DFT results

According to r2SCAN with HSE06 band edges, Cr in an interstitial position in ζ-Nb₂O₅ (atoms exchanged with reservoirs of the pure elements) (remark: a lower state may be missing; not checked against measurements) has a formation energy with the Fermi level at midgap of -4.93 eV and a stable charge state q at midgap E_F of 3 e. At the RPBE//rev-vdW-DF2 level, *SiH₄ → *SiH₃ + *H on Mo(321) predosed with silicon to 5.4 atoms nm⁻² (1.11 nm² surface supercell) (remark: not checked against measurements; an adsorbed state may be short-lived; it may split as it lands) shows a ΔE_r (each adsorbed species calculated separately) of -0.87 eV.